DFT results

Compound  Symmetry  Functional  Volume per atom [Å^3/atom]
SrCaRu2Ge2  P4mm  HSE06  22.1
MgY2Ag  P4/mmm  HSE06  25.8
Cs2CdH4  I4/mmm  TPSS  20.7
CrCdGaF6  P312  HSE06  16.6